- Na4NiCr3Se8 (R-3m): r²SCAN per-atom electron population of the occupied Ni(3d) states 8.5, E_F-referenced center of mass of the occupied Ni 3d partial DOS -2.35 eV, per-atom electron population of the occupied Cr(3d) states 4.7, E_F-referenced center of mass of the occupied Cr 3d partial DOS -2.16 eV, per-atom electron population of the occupied Se(4p) states 4.8, E_F-referenced center of mass of the occupied Se 4p partial DOS -2.74 eV